GeHfO₈Sn₂ (Cmm2) was studied in DFT-PBEsol, where its theoretical lowest direct band-gap energy E_dir equals 1.778 eV.

Within DD-PBE0, CH₂ClF (P2₁) is found to have a theoretical lowest direct band-gap energy E_dir of 10.93 eV.

Within HISS, Cs5AuCl4 (I4/mmm) (on the lattice of Cs5AuBr4) is found to have a theoretical lowest direct band-gap energy E_dir of 3.294 eV.

Within r²SCAN0, Mg2ZnN2 (I4/mmm) (-3.6% biaxial strain in the (100) plane, other dimensions held) is found to have a theoretical lowest direct band-gap energy E_dir of 2.079 eV.

Al₅As₂Ga₂Sb₅ (R3m) was studied in DFT-PBEsol, where its theoretical lowest direct band-gap energy E_dir equals 0.285 eV.

YSc2In2N5 (Imm2) was studied in BLYP, where its theoretical lowest direct band-gap energy E_dir equals 1.329 eV.

Al₂S₄Sr (I422) (-0.8% (110) biaxial strain) was studied in QSGW, where its theoretical lowest direct band-gap energy E_dir equals 6.059 eV.

Within revTPSS, MgCd2S3 (Immm) (+1.5% shear strain between [010] and [001]) is found to have a theoretical lowest direct band-gap energy E_dir of 0.943 eV.